crystal, space group, system, theory, result
orthorhombic Ba4Pd4H, "Pmm2, no. 25", non-spin-polarized, r2SCAN meta-GGA, V/N 28 A^3/atom
trigonal MgBe2N2(0001) surface, "P-3m1, no. 164", -, r2SCAN meta-GGA, surface energy per unit area 1.4 J/m2
trigonal MnSiTe3, "P-31m, no. 162", -, r2SCAN meta-GGA, magnetization M 0.8 μB per atom
Os2Ga5Si, Pnnm, -, r2SCAN meta-GGA, V/N 18 A^3/atom
rhombohedral Sb8Te9, "R-3m, no. 166", -, r2SCAN+rVV10, rigidity modulus 21 GPa; Young's modulus E 52 GPa
tetragonal Nb12N13, "I-4m2, no. 119", -, r2SCAN meta-GGA, rigidity modulus 216 GPa; Young's modulus E 532 GPa
tetragonal Cs3TiF7, "P4/mbm, no. 127", -, r2SCAN+rVV10, formation enthalpy -3.5 eV per atom
monoclinic NaCaGeTeSe2, "C2/m, no. 12", -, r2SCAN+rVV10, rigidity modulus 17 GPa; Young's modulus E 44 GPa
NiTc2O8, P213, -, r2SCAN+U, B0 48 GPa
monoclinic VSbO5, "P21/m, no. 11", -, r2SCAN+rVV10, magnetization M 0.0 μB per atom
tetragonal Ba2Ti7O10, "I4/mmm, no. 139", -, r2SCAN meta-GGA, formation enthalpy -2.9 eV per atom
monoclinic La2Y3TaWO12, "C2, no. 5", -, r2SCAN meta-GGA, crystal density 6.82 g/cm^3; E_hull (compound itself excluded from the hull) 64 meV atom⁻¹; E_coh per atom 7.17 eV per atom
Y2Zr4O11, Cm, -, r2SCAN meta-GGA, B0 208 GPa
rhombohedral Be4TeSe3, "R3m, no. 160", -, r2SCAN+rVV10, B0 75 GPa
rhombohedral MgAl2Te2S2, "R-3m, no. 166", -, r2SCAN+rVV10, B0 32 GPa
hexagonal Ti4Nb2HgB10O2, "P-6m2, no. 187", -, r2SCAN meta-GGA, formation enthalpy -1.2 eV per atom